DFT results

DFT-PBE predicts that a neutral F vacancy (next to 1 Ca, 6 F and 3 Pb) in CaPbF4 (space group R-3m) (under -1% of biaxial strain in the (0001) plane ({111} on the underlying cubic axes), 24-atom cell) (remark: doubtful) has a net spin magnetic moment per cell of 0.125 Bohr magnetons and a largest local magnetic moment (spin contribution) of 0.030 Bohr magnetons.

DFT-HSE06 gives I substituting for Se in MnSe (space group C2/m) (under +2% of biaxial strain in the (11-20) plane, 1 in 18) (remark: doubtful) a net spin magnetic moment per cell of 0.500 Bohr magnetons and a largest local magnetic moment (spin contribution) of 4.435 Bohr magnetons.

rSCAN gives bromine on the oxygen site in TiO₂ (space group P6₂22) (16.7% Br) a net spin magnetic moment per cell of 1 Bohr magnetons and a largest local magnetic moment (spin contribution) of 0.315 Bohr magnetons.

DFT-PBE gives nitrogen on the oxygen site (next to 1 Ti and 1 Zr) in Ba₂ZrTiO₆ (space group P4mm) (16.7% N) a net spin magnetic moment per cell of 1 Bohr magnetons.

DFT-PBE predicts that Sb substituting for S (4-fold site) in CdBiS2Br (space group C2/m) (1 in 12) (remark: doubtful: the moment doesn't fit the electron count, so bands are partly filled on this k-mesh) has a net spin magnetic moment per cell of 0.778 Bohr magnetons and a largest local magnetic moment (spin contribution) of 0.190 Bohr magnetons.

r2SCAN+rVV10 predicts that copper on the cadmium site in CdSiN₂ (space group R3m) (1 in 7) has a net spin magnetic moment per cell of 1.073 Bohr magnetons and a largest local magnetic moment (spin contribution) of 0.395 Bohr magnetons.

r2SCAN+D3(BJ) gives a neutral Ca interstitial in Ca2Ge (space group Fm-3m) (48-atom cell) (remark: doubtful: the moment doesn't fit the electron count, so bands are partly filled on this k-mesh) a net spin magnetic moment per cell of 1.25 Bohr magnetons and a largest local magnetic moment (spin contribution) of 0.025 Bohr magnetons.

DFT-PBE gives a neutral In interstitial in CuIn2O4 (space group Fd-3m) (28-atom cell) a net spin magnetic moment per cell of 1 Bohr magnetons and a largest local magnetic moment (spin contribution) of 0.380 Bohr magnetons.

DFT-PBE gives vanadium on the tungsten site (next to 6 S) in W₂S₃Se (space group P3m1) (25% V) (remark: doubtful: the moment doesn't fit the electron count, so bands are partly filled on this k-mesh) a net spin magnetic moment per cell of 0.769 Bohr magnetons and a largest local magnetic moment (spin contribution) of 0.768 Bohr magnetons.

DFT-PBEsol predicts that phosphorus on the sulfur site (next to 1 Cd and 3 Mg) in Cd₂MgS₃ (space group P3m1) (1 in 12) has a net spin magnetic moment per cell of 0.994 Bohr magnetons and a largest local magnetic moment (spin contribution) of 0.249 Bohr magnetons.

WC gives a neutral magnesium monovacancy (site 1 of 2) in Mg₂ZnO₃ (space group P1̄) (24-atom cell) (remark: doubtful: the moment doesn't fit the electron count, so bands are partly filled on this k-mesh) a net spin magnetic moment per cell of 1.737 Bohr magnetons and a largest local magnetic moment (spin contribution) of 0.174 Bohr magnetons.

PBE+D3 gives aluminum on the silicon site (6-fold site) in gamma-Si₃N₄ (1 in 12) (remark: doubtful: the moment doesn't fit the electron count, so bands are partly filled on this k-mesh) a net spin magnetic moment per cell of 0.536 Bohr magnetons and a largest local magnetic moment (spin contribution) of 0.092 Bohr magnetons.